{"compound": "intermetallic CoCuIn₂", "space_group": "P6/mmm", "system": "neutral copper on the indium site (next to 6 Co), 36-atom cell", "method": "DFT-PBEsol", "density of states within about 0.4 eV of the Fermi energy [states/eV per atom]": 0.684, "spin polarization near the Fermi level [%]": -46.34, "largest local magnetic moment (spin contribution) [μ_B]": 1.367}
{"compound": "SiO₂ (silica)", "space_group": "P6₃22", "system": "lithium substitutional on silicon, 1 in 12", "lab value": "undoped SiO2 (phase not stated): band gap = 9.0 eV (indirect)", "method": "evGW@r²SCAN", "remark": "doubtful", "calculated widest gap in the density of states around EF [eV]": 3.924, "calculated electronic gap between occupied and empty levels [eV]": 3.924}
{"compound": "intermetallic Ca₃Au₉Sn₂", "space_group": "C2/m", "system": "zirconium substitutional on calcium (18-fold site), 1 in 6", "method": "DFT-PBEsol", "density of states within about 0.4 eV of the Fermi energy [states/eV per atom]": 0.410}
{"compound": "CsAuF6", "space_group": "R-3m", "system": "(11-20) surface, 4.0 Å film", "method": "DFT-HSE06", "calculated bandgap [eV]": 4.73}
{"compound": "Pb2HfZrO6", "space_group": "R-3", "method": "DFT-r2SCAN", "enthalpy of formation [eV/atom]": -2.80}
{"compound": "ordered Sr₀.₅Ca₀.₅SnO₃", "space_group": "Pmn2₁", "system": "nitrogen substitutional on oxygen (site 4 of 4), 1 in 24", "method": "DFT-r2SCAN", "total spin moment per cell [μ_B]": 1, "largest local magnetic moment (spin contribution) [μ_B]": 0.733}
{"compound": "Zr2Co2Al", "space_group": "Immm", "method": "HSE12s", "calculated bandgap [eV]": 0.00}
{"compound": "intermetallic MnFe₃", "space_group": "P6₃/mmc", "method": "DFT-PBEsol", "remark": "doubtful", "volume per atom [Å^3/atom]": 10.0}
{"compound": "intermetallic V₂AgGa", "space_group": "P2₁/m", "method": "DFT-r2SCAN", "θD from the mean sound velocity [K]": 365.4}
{"compound": "Pt2BiSe3", "space_group": "R-3m", "method": "rev-vdW-DF2", "density of states within about 0.4 eV of the Fermi energy [states/eV per atom]": 0.440}
{"compound": "MoWVReTe8", "space_group": "Cm", "method": "DFT-HSE06", "calculated bandgap [eV]": 0.91}
{"compound": "La3ScAs4Te4", "space_group": "Pm", "method": "MACE-MPA-0 (machine-learned potential)", "transverse wave speed cT in a polycrystalline solid [km/s]": 2.180, "θD from the mean sound velocity [K]": 239.4}
{"compound": "potassium scandium selenide (KScSe₂)", "space_group": "R3m", "method": "HSE12s", "calculated bandgap [eV]": 2.53}
{"compound": "3R-silver indium oxide", "system": "niobium substitutional on silver, 1 in 7", "method": "mTASK", "remark": "doubtful: the moment doesn't fit the electron count, so bands are partly filled on this k-mesh", "total spin moment per cell [μ_B]": 2.889, "largest local magnetic moment (spin contribution) [μ_B]": 1.761}
{"compound": "Ti4AuZnC2", "space_group": "P-6m2", "system": "(11-20) surface, 6.1 Å film", "method": "DFT-HSE06", "remark": "doubtful: it includes the strain energy of another functional's geometry", "surface energy σ [J/m²]": 2.21}
{"compound": "CoCrO₄ (cobalt chromate)", "space_group": "C2/c", "system": "niobium substitutional on chromium, 1 in 6", "method": "DFT-PBEsol", "remark": "doubtful: the cell isn't fully relaxed", "ΔE_sub [eV]": -1.80}